Simulation summary

At the PBEsol level, an Al-for-Ga substitution (Al_Ga) in Ca2InGaN2 [P4mm, No. 99] (1 in every 4 substituted) shows a density of states within about 0.4 eV of the Fermi level of 0.118 states/eV per atom.
According to PBEsol, a neutral Na interstitial in Cs2NaNbOF5 [I4mm] (30-atom cell) (remark: doubtful: the average over energy may be far from the value at the Fermi level itself, and can even change the other way) has a density of states within about 0.4 eV of the Fermi level of 0.274 states/eV per atom.
At the HISS level, a neutral Ba vacancy (V_Ba) (site 2 of 2) in NaBa3Ta2O9 [P-3m1, No. 164] (45-atom host supercell) shows a density of states within about 0.4 eV of the Fermi level of 0.516 states/eV per atom.
At the HSE06 level, a Lu-for-Zr substitution (Lu_Zr) (site 1 of 2) in Ti2Zr2MoC5 [R3m, No. 160] (1 in every 8 substituted) shows a density of states within about 0.4 eV of the Fermi level of 0.163 states/eV per atom.
At the r²SCAN+SOC level, a Si-for-C substitution (Si_C) in V3GaC [Cmcm, No. 63] (1 in every 6 substituted) shows a density of states within about 0.4 eV of the Fermi level of 0.661 states/eV per atom.
According to r²SCAN, a Sb-for-As substitution (Sb_As) (site 1 of 2) in a sheet of As3Se4 (1 in every 12 substituted) (remark: doubtful) has a density of states within about 0.4 eV of the Fermi level of 0.364 states/eV per atom.
At the LDA level, CoNi3Ge2Si2 [Amm2, No. 38] shows a density of states within about 0.4 eV of the Fermi level of 0.280 states/eV per atom.
According to HSE06, a Sr-for-Np substitution (Sr_Np) in NpAl2 [Fd-3m, No. 227] (x_Sr = 25%) has a density of states within about 0.4 eV of the Fermi level of 0.420 states/eV per atom, a spin polarisation near the Fermi level of 7.48 %, a net spin moment of the cell of 13.42 μB and a largest spin moment on one atom of 3.997 μB.
According to PBEsol, Ba4Sn2Bi5 [P2/m, No. 10] has a density of states within about 0.4 eV of the Fermi level of 0.481 states/eV per atom.
According to PBEsol, a neutral Au vacancy (site 4 of 7) in Au14CuIn [Amm2] (32-atom cell) has a density of states within about 0.4 eV of the Fermi level of 0.302 states/eV per atom.
According to r²SCAN, Hf2GeAs3 [P-4m2, No. 115] has a density of states within about 0.4 eV of the Fermi level of 0.296 states/eV per atom.
At the optB88-vdW level, a neutral C vacancy (V_C) in W2Cr2CN3 [P-6m2, No. 187] (32-atom host supercell) shows a density of states within about 0.4 eV of the Fermi level of 0.553 states/eV per atom.
At the r²SCAN+rVV10 level, an Ag-for-Pd substitution (Ag_Pd) (site 2 of 2) in Ca2Pd [P31m, No. 157] (1 in every 9 substituted) shows a density of states within about 0.4 eV of the Fermi level of 0.482 states/eV per atom.
At the WC level, Sr5CaZn6 [C2/m, No. 12] shows a density of states within about 0.4 eV of the Fermi level of 0.633 states/eV per atom.
At the TASK level, a neutral B interstitial in HfTi4NbN6 [Pm] (24-atom cell) shows a density of states within about 0.4 eV of the Fermi level of 0.371 states/eV per atom.
According to HSE12s, a neutral Ga vacancy in VRh2Ga [P4/mmm] (32-atom cell) has a density of states within about 0.4 eV of the Fermi level of 0.604 states/eV per atom.
At the HSE03 level, neutral Ni on the Ge site (Ni_Ge) in CaNiRuGe2 [I-4m2, No. 119] (25-atom host supercell) shows a density of states within about 0.4 eV of the Fermi level of 0.409 states/eV per atom.
According to r²SCAN+rVV10, Ti2AlC MAX phase [P63/mmc] has a density of states within about 0.4 eV of the Fermi level of 0.363 states/eV per atom.
According to r²SCAN+rVV10, a neutral N interstitial defect (N_i) in Ba2Mg6Ge3 [P31m, No. 157] (33-atom host supercell) has a density of states within about 0.4 eV of the Fermi level of 0.340 states/eV per atom.
At the PBEsol level, Tl substituting for In (site 2 of 4) in RhIn5 [Pmma] (1 in 20) shows a density of states within about 0.4 eV of the Fermi level of 0.359 states/eV per atom.
According to HSE06, a neutral Cu vacancy (site 4 of 5) in Au3Cu5Sn8 [P3m1] (48-atom cell) has a density of states within about 0.4 eV of the Fermi level of 0.301 states/eV per atom.
According to r²SCAN+SOC, a neutral Si vacancy (V_Si) in SrRhGe2Si [I4mm, No. 107] (45-atom host supercell) has a density of states within about 0.4 eV of the Fermi level of 0.364 states/eV per atom.
At the MN12-SX level, ZrNi2Si2 [I4/mmm] shows a density of states within about 0.4 eV of the Fermi level of 0.393 states/eV per atom.
According to HSE06, Al substituting for Ga in Y5Ru2Ga [Fmmm] (1 in 4) has a density of states within about 0.4 eV of the Fermi level of 0.597 states/eV per atom.
According to HSE03, Sc5HfN6 [C2/m, No. 12] has a density of states within about 0.4 eV of the Fermi level of 0.110 states/eV per atom.
At the HSE03 level, WTiMo2Te8 [P1] shows a density of states within about 0.4 eV of the Fermi level of 0.369 states/eV per atom.
At the PBEsol level, neutral Zr on the In site (Zr_In) in Zr2AgIn [I4/mmm, No. 139] (32-atom host supercell) shows a density of states within about 0.4 eV of the Fermi level of 0.991 states/eV per atom.
According to rVV10, a neutral Se vacancy (V_Se) (site 1 of 4) in HfZr2TaSe8 [C2/m, No. 12] (24-atom host supercell) has a density of states within about 0.4 eV of the Fermi level of 0.387 states/eV per atom.
According to r²SCAN+rVV10, 4H-BaCrO3 [P6_3/mmc, No. 194] (remark: not the ground state) has a density of states within about 0.4 eV of the Fermi level of 0.422 states/eV per atom, a spin polarisation near the Fermi level of 100 % and a largest spin moment on one atom of 1.863 μB.
At the r²SCAN level, Sn6AsTe3S2 [C2/m] shows a density of states within about 0.4 eV of the Fermi level of 0.291 states/eV per atom.
According to TM, Hf3TiIr2Al16 [I4mm] has a density of states within about 0.4 eV of the Fermi level of 0.394 states/eV per atom.
According to SCAN, a neutral Ge vacancy (site 4 of 11) in SnGe11 [Pm] (24-atom cell) (remark: doubtful: a label or description may not fit the structure that was computed) has a density of states within about 0.4 eV of the Fermi level of 0.170 states/eV per atom.